1. a-GeSe2, one Xe atom, static, min.-energy site, 1 cell, d(center–nearest atom) = 3.24 Å in pristine glass, min. contact d(Xe···Se) = 3.78 Å: r2SCAN+rVV10 (remark: a learned potential made the glass) Bader charge of Xe -0.01 e, largest displacement of an atom of the glass 0.62 Å, strain energy of the glass 0.14 eV
2. SiBCN glass (H atomic fraction 8%, model stoichiometry Si28B24N54C8H10), one Xe atom, at one cell's bottleneck, in a ring of 4 Si, 4 B, 2 C and 6 N atoms, centred 1.2 Å from the nearest atom of the undisturbed glass, closest contact Xe to H 2.65 Å, at the transition state: r2SCAN+rVV10 (remark: the glass is a bond-switching model; bonds of the glass change) Bader charge of Xe 0.06 e, largest displacement of an atom of the glass 2.92 Å, strain energy of the glass 2.17 eV, strain energy that stays once the gas is removed 0.88 eV